Calculated properties

1. cubic BaNaO$_6$TaZr (F$\bar{4}$3m): LDA (VWN) (remark: doubtful) harmonic mean of the directional hole effective masses 1.466 m_e
2. WTiO4 (Pmn21): r2SCAN D(E) averaged from about 0.4 eV below to about 0.4 eV above E$_F$ 0.406 states/eV per atom
3. orthorhombic PZT 50/50 (Pb$_2$ZrTiO$_6$) (Pmm2), Pmm2 starting configuration: r2SCAN (remark: doubtful: it includes the strain energy of another functional's geometry) formation energy -2.7 eV/atom
4. MoCo2B4 (Immm), +3% biaxial strain in the (010) plane, other dimensions held: PBEsol (remark: doubtful) strain energy per atom 32.37 meV per atom